First-principles data

crystal  system  functional  remark  result
fluorinated monoclinic HfO2(-111), with 18.3 F per nm²  O atom (bonded to O, and to Hf of the surface) of intact adsorbed O3, coverage 0.76 per nm²  r²SCAN ΔSCF on r²SCAN+rVV10 geometries  its lab check passed, but had no case like this; the surface is metastable, as it has a lower form; less sure, as electrons probably drifted into a level that the hole pulls down  binding energy Eb of the oxygen 1s level with respect to the vacuum level of the surface without adsorbates (calibrated to one measured line) 540.24 eV; O 1s BE shift from the substrate signal 2.40 eV; screening component of the substrate-referenced oxygen 1s binding-energy shift -0.38 eV
(101) face of alpha-cristobalite SiO₂ carrying 4.9 hydroxyls per square nanometre as single silanols  surface O atom (bonded to Si, and to Ta of the adsorbate; 0.1 Å above the adsorbate-free surface's top heavy atom) beside the adsorbed product of the step O-Ta(NMe2)4* + O3 → O-Ta(NMe2)3(NMeCH2-OOOH)* (earlier: Ta(NMe2)5 binds at O-H and loses NMe2 as HNMe2), at a coverage of 0.61/nm²  PBEsol ΔSCF on r²SCAN+rVV10 geometries  its lab check passed, but had no case like this; the product may have lower forms  binding energy Eb of the oxygen 1s level with respect to the vacuum level of the surface without adsorbates (calibrated to one measured line) 536.28 eV; O 1s BE shift from the substrate signal -1.67 eV